Calculated properties

At the r²SCAN level, Cu₇Sb in P6̄m2, no. 187 shows an energy of formation of 0.08 eV/atom.

According to r²SCAN, calcite-type GaBO₃ has a static permittivity of 9.9.

At the r2SCAN+rVV10 level, Sn5SiO4(PO4)2 in Iba2 shows an energy of formation of -2.04 eV/atom.

At the r2SCAN+rVV10 with independent particles and HSE06's gap level, CsCuCdI₆ in P2, no. 3 shows an electronic permittivity by independent particles of 6.20, a spread of the onset of absorption between polarisations of 1.66 eV and a limiting solar efficiency of a film 500 nm thick of 26.7 %.

At the r²SCAN level, Li₆TlPo in R3̄m, no. 166 shows a net moment of 0.00 μB/atom.

According to r2SCAN+rVV10, Rb2PtI6 in Fm-3m has an energy of formation of -0.91 eV/atom.

At the r²SCAN level, YAl₂Si₂ in P3̄m1, no. 164 (element: Al) shows a mean screening shift of Al 2p3/2 of 0.08 eV.

According to r2SCAN+rVV10, Hg₃SbS₄Cl in R3, no. 146 has a volume of 26.2 Å³/atom.